a-SiO2 with an OH site density of 4.1 sites/nm², reaction O-H* + HfCl4 → O-HfCl3* + HCl at a full inhibitor layer of HCOOH (bound by HCOOH + OH* → CHO2* + H2O; 4.1 per nm²), less one molecule per cell,, in-plane cell area 1.45 nm², pressure of the gas 10 Pa
functional: transition-state theory on rev-vdW-DF2//r²SCAN+rVV10
remark: not checked against measurements; one patch of a glass that a learned potential made; the slab has a lower form; with estimated vibrations
log10 of the net rate per site in s⁻¹, ignoring competing reactions (150 °C): 2.9
log10 of the net rate per site in s⁻¹, ignoring competing reactions (250 °C): 2.2
log10 of the net rate per site in s⁻¹, ignoring competing reactions (350 °C): 1.7

bare ruthenium(0001), reaction HfCl4 → HfCl3* + Cl* at a full inhibitor layer of hexanethiol (bound by HexSH → C6H13S* + ½ H2; 5.7 per nm²), less one molecule per cell,, in-plane cell area 1.57 nm², pressure of the gas 10 Pa
functional: transition-state theory on optB88-vdW//r²SCAN+rVV10
remark: not checked against measurements; from a constrained structure, not a true saddle; the inhibitors move aside, over an unknown barrier; the top may be a constrained point on the way into the layer; with estimated vibrations
log10 of the net rate per site in s⁻¹, ignoring competing reactions (150 °C): -7.6
log10 of the net rate per site in s⁻¹, ignoring competing reactions (250 °C): -6.4
log10 of the net rate per site in s⁻¹, ignoring competing reactions (350 °C): -6.8

amorphous Si3N4 with 4.3 NH2 and 4.3 NH per nm², reaction N-H* + Ru(EtCp)(dmpd) → N-Ru(EtCp)* + Hdmpd (Ru(EtCp)(dmpd) = (2,4-dimethylpentadienyl)(ethylcyclopentadienyl)ruthenium) at a full inhibitor layer of acetylacetone (enol) (bound by Hacac + NH2* → C5H7O2* + NH3; 3.4 per nm²), less one molecule per cell,, 1.16 nm² cell, gas at 10 Pa
functional: transition-state theory on optB88-vdW//r²SCAN+rVV10
remark: not checked against measurements; a higher saddle may lie on the way; crowded by its periodic images; from a constrained structure, not a true saddle; its edge-sharing tetrahedra may be unusually reactive; one patch of a glass that a learned potential made; the constraint may raise the top; the separated products may be too high; the slab has a lower form; with estimated vibrations
log10 of the net rate per site in s⁻¹, ignoring competing reactions (150 °C): -21.6
log10 of the net rate per site in s⁻¹, ignoring competing reactions (250 °C): -17.8
log10 of the net rate per site in s⁻¹, ignoring competing reactions (350 °C): -15.1